We ran r²SCAN on Mn3SnH (Pm-3m, no. 221) (element: H) and found that its energy above the convex hull with all hydrogen removed is -18 meV/atom.

We ran r²SCAN on LaAlSiH (I41md) (element: H) and found that its energy above the convex hull with all hydrogen removed is -56 meV/atom.

When Na2CdH4 (Fddd) (element: H) is calculated with r²SCAN, the energy above the convex hull with all hydrogen removed is 7 meV/atom.

We ran GGA-PBE on La4Al5Si3H4 (Pmm2, no. 25) (element: H) and found that its energy above the convex hull with all hydrogen removed is 6 meV/atom.